First-principles data

Compound	Space group	Case	Method	Result
Mg6RhPt5	Cmmm, no. 65	-4.5% uniaxial strain parallel to [010]	r2SCAN	longest distance from Mg to its first shell of neighbours 3.510 Å; mean transverse strain 2.334 %
Mg4CdZnS6	P2/m, no. 10	P = 8 GPa	HSE06	longest distance from Mg to its first shell of neighbours 2.561 Å; change in volume -7.874 %
Mg3ZnPb2S4Se2	P1, no. 1	(001) in-plane biaxial strain of -0.75%	HSE06	longest distance from Mg to its first shell of neighbours 2.639 Å; strain normal to the (001) plane 0.929 %
Mg4MnCd3S4Te4	Cm	+4.5% uniaxial strain along [010]	r2SCAN	longest distance from Mg to its first shell of neighbours 2.797 Å; mean transverse strain -1.673 %
Mg2Ta2O7	C2/m, no. 12	-1.5% uniaxial strain parallel to [100]	r2SCAN	longest distance from Mg to its first shell of neighbours 2.244 Å; mean transverse strain 0.718 %
MgCu2SiS4	Pmn21, no. 31	-	HSE06	longest distance from Mg to its first shell of neighbours 2.476 Å
MgCd2Hg2Te5	Imm2, no. 44	(001) in-plane biaxial strain of +4.5%	HSE06	longest distance from Mg to its first shell of neighbours 2.828 Å; strain normal to the (001) plane -6.149 %
MgPb3S4	C2/m, no. 12	(001) in-plane biaxial strain of +1%	HSE06	longest distance from Mg to its first shell of neighbours 2.758 Å; strain normal to the (001) plane -0.634 %